Calculated properties

Compound  Space group  Case  Theory  Remark  Result
MnVAsSb  P3m1  at 2 GPa  DFT-PBEsol  -  electronic density of states near the Fermi level (within about 0.2 eV) 0.793 states/eV per atom; ⟨v_F⟩ 2.222 10⁵ m/s; spin polarization near E_F -13.29 %; largest local spin magnetic moment μ_spin 2.554 μ_B
antiperovskite Mn3PdN  Pm-3m  -  DFT (LDA)  not the ground state  electronic density of states near the Fermi level (within about 0.2 eV) 1.397 states/eV per atom; spin polarization near E_F 24.46 %; largest local spin magnetic moment μ_spin 2.078 μ_B
TiTaC2  P4/mmm  -  DFT-PBE  -  electronic density of states near the Fermi level (within about 0.2 eV) 0.302 states/eV per atom; ⟨v_F⟩ 6.785 10⁵ m/s
beta-brass (CuZn)  Pm-3m, cubic  under biaxial strain of -2.4% in the (110) plane  vdW-DF-cx  -  electronic density of states near the Fermi level (within about 0.2 eV) 0.234 states/eV per atom; ⟨v_F⟩ 13.26 10⁵ m/s; E_strained − E_unstrained 14.52 meV per atom; mean in-plane normal stress in the tension-positive convention -8.086 GPa
Ge2PbC3  -  2D form, in-plane ε_xx = ε_yy = +4.8%  DFT-PBE  -  electronic density of states near the Fermi level (within about 0.2 eV) 0.153 states/eV per atom
ordered Nb0.25Ta0.75Si  Pmm2, orthorhombic  at the lattice parameters of ZrTa3Si4  rev-vdW-DF2  -  electronic density of states near the Fermi level (within about 0.2 eV) 0.402 states/eV per atom
RuPt3GeSi3  Pm, monoclinic  -  DFT-PBE  -  electronic density of states near the Fermi level (within about 0.2 eV) 0.214 states/eV per atom
platinum monobismuthide  P6_3/mmc, hexagonal  at the lattice parameters of PtSn  DFT-PBEsol  -  electronic density of states near the Fermi level (within about 0.2 eV) 0.421 states/eV per atom; ⟨v_F⟩ 8.848 10⁵ m/s; intraband plasma frequency ω_p (isotropic average) 7.356 eV; bare in-plane plasma frequency ω_p,ab 7.595 eV; free-carrier plasma energy in the c direction 6.853 eV; (ρλ)_avg over directions 9.436 10⁻¹⁶ Ω m²
TaW2N3  R32, rhombohedral  under biaxial strain of +2% in the (0001) plane  DFT-PBE  -  electronic density of states near the Fermi level (within about 0.2 eV) 0.488 states/eV per atom; E_strained − E_unstrained 16.95 meV per atom; mean in-plane normal stress in the tension-positive convention 12.26 GPa
Pt3S2Se4  P-3m1, trigonal  -1.5% axial strain in the [11-20] direction  PBE+D3(BJ)  doubtful  electronic density of states near the Fermi level (within about 0.2 eV) 0.175 states/eV per atom
tantalum diselenide  -  2D form  DFT (r2SCAN)  -  electronic density of states near the Fermi level (within about 0.2 eV) 0.566 states/eV per atom
Hf2Zr2NbN5  R-3m, rhombohedral  -  DFT-PBEsol  -  electronic density of states near the Fermi level (within about 0.2 eV) 0.310 states/eV per atom
InBBi2  R3m, rhombohedral  at the lattice parameters of InBSb2  DFT (r2SCAN)  -  electronic density of states near the Fermi level (within about 0.2 eV) 0.205 states/eV per atom; ⟨v_F⟩ 5.241 10⁵ m/s
CsCl-type CuZr  -  -  DFT-PBEsol  -  electronic density of states near the Fermi level (within about 0.2 eV) 1.348 states/eV per atom; ⟨v_F⟩ 3.058 10⁵ m/s
ordered CdS0.5Se0.5  R-3m, rhombohedral  -  DFT-PBEsol  -  electronic density of states near the Fermi level (within about 0.2 eV) 0.231 states/eV per atom; ⟨v_F⟩ 3.191 10⁵ m/s; G_VRH 33.64 GPa; isotropic Young's modulus in the Voigt–Reuss–Hill (VRH) scheme 88.20 GPa; elastic tensor component C11 119.6 GPa; elastic tensor component C12 55.47 GPa
A15 Ti3Au  -  -  DFT-PBEsol  -  electronic density of states near the Fermi level (within about 0.2 eV) 0.940 states/eV per atom